zinc-blende aluminum phosphide (space group #216), B<sub>Al</sub>, neutral charge state by r2SCAN meta-GGA -> radial distance R of the 4 nearest P atoms from B 2.08 Å, spring constant along the B–P axis for each of the 4 nearest P atoms 4.2 eV/Å²